Computed values

We ran HSE06 + SOC on electron carriers in Al₂Sr₃Ge₄ (C2/m) and found that its Seebeck coefficient at 900 K (doping 1e+18 per cm³) is -18 μV/K, its Seebeck coefficient at 900 K (doping 1e+19 per cm³) is -31 μV/K, its Seebeck coefficient at 900 K (doping 1e+20 per cm³) is -110 μV/K and its Seebeck coefficient at 900 K (doping 1e+21 per cm³) is -99 μV/K.